Computed values

Within r2SCAN meta-GGA, cubic Ga16 N1 Ni7 Ti6 (Fm-3m) is found to have a formation energy of -0.54 eV per atom.
Within r2SCAN+U+rVV10, cubic In2 O7 V2 (Fd-3m) is found to have a volume per atom of 10.8 Å³/atom.
orthorhombic Au2 O3 Sn1 (P212121) was studied in evGW0, where its calculated bandgap equals 0.97 eV.
Within r2SCAN meta-GGA, a cubic ordered Hf0.5Zr0.5Zn(210) slab (Fm-3m) is found to have a surface energy σ of 2.06 J/m^2.
Li2BaMg3 (P6/mmm) was studied in r2SCAN+rVV10, where its B_0 equals 22 GPa.
Within r2SCAN meta-GGA, orthorhombic Ga3 Ir1 Sr1 (Cmcm) is found to have a volume per atom of 20.0 Å³/atom.
Within DFT-LDA, a β-Mn-type Mo3Al2C(110) slab is found to have a surface energy σ of 2.44 J/m^2.
TlSc3N2 (P63/mmc) was studied in r2SCAN+rVV10, where its formation energy equals -1.65 eV per atom.